DFT results

At the GGA-PBEsol level, gold on the palladium site (4-fold site) in BiPd7As2 (Fmmm, orthorhombic) (site fraction 1/21) shows a DOS within ~0.4 eV of EF of 0.473 states/eV per atom.